First-principles data

DFT (r2SCAN) predicts that ZnPt<sub>9</sub>Zr<sub>2</sub> (P4/mmm, tetragonal) has a Zr 4d partial density of states at the Fermi level per eV per Zr atom of 0.15, a Pt 5d partial density of states at the Fermi level per eV per Pt atom of 0.63 and a Zn 3d partial density of states at the Fermi level per eV per Zn atom of 0.006. r²SCAN+rVV10 gives AgTeSe4 (P2/c) an Ag 4d partial density of states at the Fermi level per eV per Ag atom of 0.14, a Te 5s partial density of states at the Fermi level per eV per Te atom of 0.032, a Te 5p partial density of states at the Fermi level per eV per Te atom of 0.45 and a Se 4p partial density of states at the Fermi level per eV per Se atom of 0.35. DFT (r2SCAN) gives Ga<sub>8</sub>MnSc<sub>2</sub> (P4/mmm, tetragonal) a Sc 3d partial density of states at the Fermi level per eV per Sc atom of 0.48, a Mn 3d partial density of states at the Fermi level per eV per Mn atom of 0.71, a Ga 4s partial density of states at the Fermi level per eV per Ga atom of 0.060 and a Ga 4p partial density of states at the Fermi level per eV per Ga atom of 0.20. DFT (r2SCAN) gives Ca4MgAu (F-43m) a Ca 3d partial density of states at the Fermi level per eV per Ca atom of 0.75 and an Au 5d partial density of states at the Fermi level per eV per Au atom of 0.036. DFT (r2SCAN) gives Mn<sub>3</sub>GeC (I4/mcm, tetragonal) a Mn 3d partial density of states at the Fermi level per eV per Mn atom of 0.43, a Ge 4s partial density of states at the Fermi level per eV per Ge atom of 0.008, a Ge 4p partial density of states at the Fermi level per eV per Ge atom of 0.12 and a C 2p partial density of states at the Fermi level per eV per C atom of 0.052. DFT (r2SCAN) gives Au<sub>6</sub>PtPd<sub>3</sub> (P2<sub>1</sub>/m, monoclinic) a Pd 4d partial density of states at the Fermi level per eV per Pd atom of 0.40, a Pt 5d partial density of states at the Fermi level per eV per Pt atom of 0.74 and an Au 5d partial density of states at the Fermi level per eV per Au atom of 0.13. DFT (r2SCAN) gives IrRh<sub>2</sub>Cr (Amm2, orthorhombic) a Cr 3d partial density of states at the Fermi level per eV per Cr atom of 1.07, a Rh 4d partial density of states at the Fermi level per eV per Rh atom of 0.85 and an Ir 5d partial density of states at the Fermi level per eV per Ir atom of 0.75. DFT (r2SCAN) predicts that AlY<sub>5</sub> (P4/mmm, tetragonal) has an Y 4d partial density of states at the Fermi level per eV per Y atom of 0.73 and an Al 3p partial density of states at the Fermi level per eV per Al atom of 0.32.